With r2SCAN, we obtain for Sc on the Si site (ScSi) in 4H-silicon carbide (polytype 4H, cubic (k) Si lattice site, charge state q = -1) an off-centre shift of scandium relative to the lattice site of 0.07 Å. With r2SCAN, we obtain for Sc on the Mg site (ScMg) in magnesium oxide (MgO) [Fm-3m] (net charge +1 e) an off-centre shift of scandium relative to the lattice site of 0.00 Å.